Calculated properties

formula & symmetry & case & functional & result \\
\hline
In₂AsP (112̄0) surface & P3m1, no. 156 & d_slab = 6.3 Å & r2SCAN meta-GGA & average nearest-neighbor distance 2.557 angstrom; height difference between the highest and lowest nuclei in the film 4.795 angstrom; shortest interatomic distance 2.501 angstrom \\
baddeleyite-type TaNO (001) surface & - & d_slab = 5.1 Å & DFT-LDA & average nearest-neighbor distance 1.929 angstrom; height difference between the highest and lowest nuclei in the film 4.588 angstrom; shortest interatomic distance 1.899 angstrom \\
HfBaTe₃ (100) surface & Pnma, no. 62 & d_slab = 16.1 Å & DFT (PBEsol) & average nearest-neighbor distance 2.901 angstrom; height difference between the highest and lowest nuclei in the film 15.04 angstrom; shortest interatomic distance 2.683 angstrom \\
Zr2CS MAX phase & P63/mmc & (11-20) surface, 5.1 Å film & DFT (PBEsol) & average nearest-neighbor distance 2.315 angstrom; height difference between the highest and lowest nuclei in the film 3.819 angstrom; shortest interatomic distance 2.189 angstrom \\
Mo₂SiGe & - & (100)-oriented film, ≈10 Å thick, Mo → Nb substitution at the outermost Mo sites & DFT (PBE) & average nearest-neighbor distance 2.533 angstrom; vertical distance between the top and bottom atoms 8.535 angstrom; nearest-neighbour separation between a substitutional atom and the host film 2.583 angstrom \\
RhAsI & P3m1, no. 156 & freestanding sheet, 3L & PBE+D3(BJ) & average nearest-neighbor distance 2.558 angstrom; average interlayer spacing 5.408 angstrom \\
Cd₂BaSb₂ & - & (101̄1)-oriented film, film thickness ~7 Å, plane indexed on the ordered lattice, Eu replacing the outermost Ba atoms & DFT (PBEsol) & average nearest-neighbor distance 2.942 angstrom; vertical distance between the top and bottom atoms 4.213 angstrom; nearest-neighbour separation between a substitutional atom and the host film 3.290 angstrom \\
Hg₃B₂O₆ & R3̄c, no. 167 & freestanding sheet, 2L & PBE+D3(BJ) & average nearest-neighbor distance 1.560 angstrom; vertical distance between the top and bottom atoms 3.023 angstrom; average interlayer spacing 2.364 angstrom \\
Al₂GaSb₃ (112̄0) surface & P3m1, no. 156 & d_slab = 6.5 Å & r2SCAN meta-GGA & average nearest-neighbor distance 2.659 angstrom; height difference between the highest and lowest nuclei in the film 4.883 angstrom; shortest interatomic distance 2.640 angstrom \\
L12 NbZn3 & Pm-3m & (111) surface, 4.5 Å film & DFT (PBE) & average nearest-neighbor distance 2.588 angstrom; height difference between the highest and lowest nuclei in the film 2.816 angstrom; shortest interatomic distance 2.570 angstrom \\
rock-salt lanthanum arsenide (001) surface & Fm3̄m, no. 225 & d_slab = 9.2 Å & DFT (PBEsol) & average nearest-neighbor distance 3.001 angstrom; height difference between the highest and lowest nuclei in the film 6.056 angstrom; shortest interatomic distance 2.974 angstrom \\
titanium monosilicide (010) surface & Cmmm, no. 65 & d_slab = 10.3 Å & DFT (PBEsol) & average nearest-neighbor distance 2.622 angstrom; height difference between the highest and lowest nuclei in the film 8.306 angstrom; shortest interatomic distance 2.621 angstrom \\
In3Sn & Cm & (010) surface, 11.0 Å film & DFT (PBEsol) & average nearest-neighbor distance 2.837 angstrom; height difference between the highest and lowest nuclei in the film 8.231 angstrom; shortest interatomic distance 2.809 angstrom \\
NbTa₂Ge₃Si₃ (001) surface & C2, no. 5 & d_slab = 20.0 Å & DFT (PBEsol) & average nearest-neighbor distance 2.576 angstrom; height difference between the highest and lowest nuclei in the film 18.64 angstrom; shortest interatomic distance 2.509 angstrom \\
face-centered cubic gold (001) surface & - & d_slab = 10.2 Å & DFT (PBEsol) & average nearest-neighbor distance 2.864 angstrom; height difference between the highest and lowest nuclei in the film 8.089 angstrom; shortest interatomic distance 2.859 angstrom \\
NbVO₄ (100) surface & I4̄m2, no. 119 & d_slab = 3.9 Å & DFT (PBEsol) & average nearest-neighbor distance 1.867 angstrom; height difference between the highest and lowest nuclei in the film 2.502 angstrom; shortest interatomic distance 1.806 angstrom \\